Calculated properties

crystal & symmetry & system & theory & remark & result \\
\hline
ScInS3 & - & sheet & hybrid DFT (HSE06) & - & ionization potential (IP) 7.1 eV \\
MoCoGa & I4mm, no. 107 & - & DFT (PBEsol) & - & density of states within about 0.2 eV of the Fermi energy 0.650 states/eV per atom; mean magnitude of the group velocity on the Fermi surface 2.772 10⁵ m/s; spin polarization near EF 26.28 %; GH 94.55 GPa; Young's modulus E in the Hill approximation 248.2 GPa; C11 344.3 GPa \\
Sc3CoCu2 & P4/mmm, no. 123 & - & DFT (r2SCAN) & - & magnetization M 0.1 μB/atom \\
La2Pt4Ga3Al & P-4m2, no. 115 & neutral antisite platinum on the lanthanum sublattice, 30-atom supercell & DFT (r2SCAN) & - & density of states within about 0.4 eV of the Fermi energy 0.570 states/eV per atom \\
Ca2RhN2(001) surface & I4/mmm, no. 139 & film 12.2 angstroms in thickness & HSEsol & doubtful: it includes the strain energy of another functional's geometry & surface energy per unit area 0.9 J/m2 \\
Ti5Zn2Ga5 & C2/m, no. 12 & tantalum atom occupying a titanium lattice site (next to 6 Ga, 2 Ti and 4 Zn), doped with 6.67% tantalum & r²SCAN+SOC & - & density of states within about 0.4 eV of the Fermi energy 0.534 states/eV per atom \\
Nb3Ru(110) surface & Cmcm, no. 63 & film 10.4 angstroms in thickness & hybrid DFT (HSE06) & - & density of states within about 0.2 eV of the Fermi energy 0.511 states/eV per atom \\
Zr4AlC2Sb & P-6m2, no. 187 & neutral antisite aluminum on the antimony sublattice, supercell size: 32 atoms, reference: pure elements & DFT (PBEsol) & - & defect formation enthalpy ΔHf 0.2 eV \\